* aqueous [RuF(H2O)5]⁺, octahedral, singlet: B3LYP-D4/C-PCM with no outer waters Ru–F bond length 2.055 Å, shortest bond distance between ruthenium and an aqua ligand 2.139 Å, maximum Ru–O(water) bond length 2.174 Å
* [RuF2(OH)2(H2O)2]⁰(aq), octahedrally coordinated, triplet spin state: B3LYP-D4/C-PCM with no outer waters Ru–F bond length 1.916 Å, d_min(Ru–OH) 1.911 Å, longest Ru–OH bond length 1.916 Å, r(Ru–O_water) 2.141 Å